Task: estimate the r2SCAN meta-GGA result for nickel incorporated on the platinum sublattice in PtAg3 (P-6m2, #187) (1 of 9 replaced).
Answer: substitution energy 0.82 eV

Task: estimate the r2SCAN+rVV10 result for fluorine incorporated on the oxygen sublattice (site 1 of 3) in calcium selenate (CaSeO4) (Cmce, #64) (1 of 16 replaced).
Answer: substitution energy -0.51 eV